Formula  Space group  Case  Theory  Result
Y3InO  Pm-3m  Sn substituting for In, 1 in 8  N12  near-Fermi-level density of states (DOS, window half-width ≈ 0.4 eV) 0.661 states/eV per atom
WTi2IrO8  Cmm2, no. 35  V_O (q = 0) center (site 3 of 4), 24-site supercell  SCAN+rVV10  near-Fermi-level density of states (DOS, window half-width ≈ 0.4 eV) 0.098 states/eV per atom
LaCu4P3  P4/mmm, no. 123  C_P center (4-fold site), 1 in every 12 substituted  r2SCAN+D4  near-Fermi-level density of states (DOS, window half-width ≈ 0.4 eV) 0.333 states/eV per atom
D022 TaPd3  -  Si_Pd center (site 1 of 2), 1 in every 27 substituted  HSE06  near-Fermi-level density of states (DOS, window half-width ≈ 0.4 eV) 0.277 states/eV per atom
purple plague (AuAl2)  Fm-3m  Nb substituting for Al, 1 in 16  r2SCAN+SOC  near-Fermi-level density of states (DOS, window half-width ≈ 0.4 eV) 0.282 states/eV per atom
TaMo3Ge7Si  Pm, no. 6  -  LDA  near-Fermi-level density of states (DOS, window half-width ≈ 0.4 eV) 0.247 states/eV per atom
CrAg3S4  I-42m, no. 121  -  rVV10  near-Fermi-level density of states (DOS, window half-width ≈ 0.4 eV) 0.366 states/eV per atom; spin polarisation near the Fermi level 68.47 %; largest on-site spin moment 1.204 Bohr magnetons
HfGa7  Fm-3m, no. 225  Sn_Ga center (next to 12 Ga), 1 in every 28 substituted  SG4  near-Fermi-level density of states (DOS, window half-width ≈ 0.4 eV) 0.477 states/eV per atom